Calculated properties

r2SCAN meta-GGA gives the (012) surface of Ca2TiReO6 (P-1) a specific surface energy of 1.19 J m-2.

r2SCAN meta-GGA predicts that CaZn3S4 (P63/mmc) has a calculated smallest direct band-gap energy E_g,dir of 1.26 eV.

r2SCAN meta-GGA gives Ag2HfTiO5 (I4/mmm) an E_f of -2.19 eV atom⁻¹.

HSE06 hybrid DFT gives Na21MgZr12O35(NO2) (Pm) a magnetic moment per atom of 0.00 μB per atom.

r2SCAN meta-GGA gives CaLa3Mg5 (P-3m1) an average volume per atom of 30.4 Å³/atom.

r2SCAN+U+rVV10 predicts that Bi2CoSnO6 (R3) has a max. atomic moment of 2.59 μB, a volume magnetization μ_0M of 0.00 T and a min(E_non-FM) − E_FM of -3 meV per magnetic atom.

r2SCAN+DMFT at 600 K with U = 7 eV and a fixed double counting gives Fe3Ni4Zn (P4/mmm) (u: 7.0, double counting: fixed, bands: r2scan, kelvin: 600) a magnetic-ion character at the poorer band edge in DMFT, set to 0 if gapless or if a wide band determines the gap of 0.00 %.

r2SCAN+rVV10 predicts that FrAcPo2 (Fm-3m) has a bulk elastic modulus of 36 GPa.

r2SCAN+DMFT at 600 K with U = 7.9 eV, J = 0.93 eV and a fixed double counting, paramagnetic predicts that WCo6Ge (Fm-3m) (u: 7.9, j: 0.93, double counting: fixed, bands: r2scan, kelvin: 600) has a band gap of the paramagnetic state from DMFT of 0.0 eV, a largest dynamically screened local magnetic moment along a single axis in the paramagnetic phase (DMFT) of 0.23 μB and a largest DMFT instantaneous on-site magnetic moment (z component) of 1.44 μB.

r2SCAN meta-GGA predicts that the (01-15) surface of CuVO3 (R3c) (remark: may be polar) has a specific surface energy of 0.60 J m-2.

r2SCAN+rVV10 gives Cu2PSe4F (Fmm2) a magnetic moment per atom of 0.00 μB per atom.

r2SCAN+U gives BaNi2HfO6 (Cm) an average volume per atom of 12.1 Å³/atom.

r2SCAN+rVV10 predicts that CuTiO2(TeO3) (P21/c) has an average volume per atom of 12.4 Å³/atom.

r2SCAN meta-GGA predicts that Rh2BeSi (Fm-3m) has a magnetic moment per atom of 0.00 μB per atom.

r2SCAN+U predicts that Sc3WO6 (R-3) has an E_f of -3.32 eV atom⁻¹.

r2SCAN meta-GGA gives W3SiN6 (P-6m2) an average volume per atom of 11.2 Å³/atom.

r2SCAN+U predicts that LaMnHfO5 (Pc) has an average volume per atom of 13.0 Å³/atom.

r2SCAN meta-GGA gives Mn3Cu3Ge2 (P-6m2) a G of 50 GPa and a tensile modulus of 127 GPa.

r2SCAN meta-GGA gives GeIrO3 (Pmn21) a magnetic moment per atom of 0.00 μB per atom.

r2SCAN+rVV10 predicts that MgV2Se4 (Cm) has a max. atomic moment of 1.91 μB, a volume magnetization μ_0M of 0.33 T, a magnitude of the spin polarisation of the Fermi-level density of states of 100 % and a min(E_non-FM) − E_FM of 15 meV per magnetic atom.

AFQMC on cohesion (against r2SCAN) predicts that Be3P2 (P63/mmc) has an AFQMC correction to the cohesive energy of -0.17 eV atom⁻¹.

r2SCAN+rVV10 gives AgBSe2 (I-42d) a magnetic moment per atom of 0.00 μB per atom.

r2SCAN meta-GGA gives Ba3Fe2Sc2Ge2O5 (I4/mmm) an average volume per atom of 17.8 Å³/atom.

r2SCAN meta-GGA predicts that Cs4NaPbNS3 (P21/c) has an E_f of -0.98 eV atom⁻¹.

r2SCAN meta-GGA predicts that Sc2GaO4 (C2/m) has a calculated VBM–CBM gap of 3.21 eV.

BEEF-vdW gives Ti3Fe3N (Fd-3m) a max. atomic moment of 2.10 μB, a volume magnetization μ_0M of 0.56 T, a magnitude of the spin polarisation of the Fermi-level density of states of 38 % and a min(E_non-FM) − E_FM of 93 meV per magnetic atom.

DD-RSH-CAM with spin-orbit coupling predicts that ZrIBr (P31m) has a calculated VBM–CBM gap of 1.43 eV.

r2SCAN+rVV10 predicts that CuAl2SiTe6 (C2) has a crystallographic density D_x of 4.97 g cm⁻³, a decomposition energy (negative if stable) of 20 meV/atom and a cohesive energy of 3.45 eV atom⁻¹.

r2SCAN+rVV10 predicts that MnC6S (Amm2) has an E_f of -0.15 eV atom⁻¹.

r2SCAN meta-GGA predicts that NbF (Pmmn) has an E_f of -1.82 eV atom⁻¹.

r2SCAN meta-GGA predicts that Mo4NH2 (Pbam) has a bulk elastic modulus of 286 GPa.

r2SCAN meta-GGA gives Fe2AlC (P63/mmc) a max. atomic moment of 1.61 μB, a volume magnetization μ_0M of 0.00 T, a magnitude of the spin polarisation of the Fermi-level density of states of 0.00 % and a min(E_non-FM) − E_FM of -58 meV per magnetic atom.